Computed values

Within HSE06, a complex of a substitutional boron impurity at the silicon site and a substitutional boron impurity at the silicon site in beta-trisilicon tetranitride (charge -1, spin 1/2, about Cs symmetry, nucleus: N with 1 B at 1.60 Å and 2 Si at 1.73 Å, 2.7 Å from the atom with the most spin, mean of 2 alike) is found to have a ¹⁴N principal hyperfine coupling constant (smallest in magnitude) of 2.01 MHz, a ¹⁴N principal hyperfine coupling constant (middle by magnitude) of 2.06 MHz, a largest-magnitude principal component of the nitrogen-14 hyperfine interaction of 5.06 MHz and a core spin-polarisation contribution to the ¹⁴N Fermi contact term of -0.78 MHz.